{"compound": "tetragonal YFeSi", "space_group": "P4/nmm", "system": "(001) surface", "method": "r2SCAN", "work function Φ [eV]": 2.8}
{"compound": "orthorhombic YPd2Si", "space_group": "Pnma", "system": "(101) surface", "method": "r2SCAN", "work function Φ [eV]": 3.1}
{"compound": "trigonal Zr3Tc2Tl", "space_group": "P-3m1", "system": "(10-10) surface", "method": "r2SCAN", "work function Φ [eV]": 3.9}
{"compound": "CsCl-type TaRu", "system": "(110) surface", "method": "r2SCAN", "work function Φ [eV]": 4.5}
{"compound": "WFe2", "space_group": "P63/mmc", "system": "(21-30) surface", "method": "r2SCAN", "work function Φ [eV]": 4.3}
{"compound": "orthorhombic Ti2Pd2Pt", "space_group": "Cmcm", "system": "(100) surface", "method": "r2SCAN+rVV10", "work function Φ [eV]": 4.8}
{"compound": "tetragonal HoRh2Si2", "space_group": "I4/mmm", "system": "(105) surface", "method": "r2SCAN", "work function Φ [eV]": 4.0}
{"compound": "Ba3FeNb2O9", "space_group": "P-3m1", "system": "(0001) surface", "method": "r2SCAN", "work function Φ [eV]": 2.3}
{"compound": "orthorhombic Mg2RhIn5", "space_group": "Cmcm", "system": "(001) surface", "method": "r2SCAN", "work function Φ [eV]": 4.0}
{"compound": "NbBe3", "space_group": "R-3m", "system": "(01-12) surface", "method": "r2SCAN", "work function Φ [eV]": 4.1}
{"compound": "C11b Zr2Pd", "system": "(001) surface", "method": "r2SCAN+rVV10", "work function Φ [eV]": 4.4}
{"compound": "rhombohedral Ti3N", "space_group": "R-3c", "system": "(11-23) surface", "method": "r2SCAN", "work function Φ [eV]": 4.0}
{"compound": "B2 YAu", "space_group": "Pm-3m", "system": "(221) surface", "method": "r2SCAN", "work function Φ [eV]": 3.1}
{"compound": "tetragonal Zr4SiAs", "space_group": "P4/mcc", "system": "(001) surface", "method": "r2SCAN", "work function Φ [eV]": 4.2}
{"compound": "TbMo2Al4", "space_group": "I4/mmm", "system": "(101) surface", "method": "r2SCAN", "work function Φ [eV]": 3.2}
{"compound": "La4N3", "space_group": "R-3m", "system": "(0001) surface", "method": "r2SCAN+rVV10", "work function Φ [eV]": 3.8}
{"compound": "orthorhombic Dy2Co2In", "space_group": "Cmmm", "system": "(111) surface", "method": "r2SCAN", "work function Φ [eV]": 3.8}
{"compound": "monoclinic Ca6Pt5", "space_group": "C2/m", "system": "(100) surface", "method": "r2SCAN", "work function Φ [eV]": 2.7}
{"compound": "tetragonal Lu2Pd2Sn", "space_group": "P4/mbm", "system": "(310) surface", "method": "r2SCAN", "work function Φ [eV]": 4.0}
{"compound": "B27 HfB", "system": "(001) surface", "method": "r2SCAN", "work function Φ [eV]": 3.4}
{"compound": "orthorhombic WCoSi", "space_group": "Pnma", "system": "(210) surface", "method": "r2SCAN", "work function Φ [eV]": 4.8}
{"compound": "Sc3As2S", "space_group": "Immm", "system": "(010) surface", "method": "r2SCAN", "work function Φ [eV]": 3.4}
{"compound": "Nd2BiN", "space_group": "P4/nmm", "system": "(001) surface", "method": "r2SCAN+rVV10", "work function Φ [eV]": 3.8}
{"compound": "tetragonal Pt5CdAs", "space_group": "P4/mmm", "system": "(001) surface", "method": "r2SCAN", "work function Φ [eV]": 5.3}